* HgCu2GeSeS2Te (space group No. 8): GGA-PBEsol bulk modulus B0 67 GPa